According to r²SCAN-D4//ωB97X-D3(BJ), the gas-phase dissociative ionization e⁻ + AlMe(SiMe3) → Al(SiMe3) + CH3⁺ + 2 e⁻ (remark: not checked against measurements) has a thermochemical threshold at 0 K of 12.51 eV.

According to ωB97M-V//ωB97X-D3(BJ), the process WF₄(OH)(g) + e⁻ → WF₃(OH)(g) + F⁺(g) + 2e⁻ (remark: not checked against measurements) has a thermochemical threshold at 0 K of 22.21 eV.

At the CCSD(T)//ωB97X-D3(BJ) level, the gas-phase dissociative electron attachment e⁻ + SnMe2Br → SnMeBr⁻ + CH3 (remark: not checked against measurements) shows a thermochemical threshold at 0 K of 0.06 eV.

At the r²SCAN-D4//ωB97X-D3(BJ) level, the electron-induced heterolytic cleavage SiFBr₂ → SiFBr⁺ + Br⁻ in the gas phase (remark: not checked against measurements) shows a thermochemical threshold at 0 K of 8.69 eV.